Computed values

Compound & Symmetry & System & Functional & E$_m$(V_S) along the lowest-barrier path [eV] \\
\hline
Be2SeS & P-4m2 & ion: S, by: vacancy, directions: 1 & r2SCAN (on a learned potential's structures, which DFT didn't relax again where its forces were small, with any size correction from that potential's own relaxations) & 2.37 \\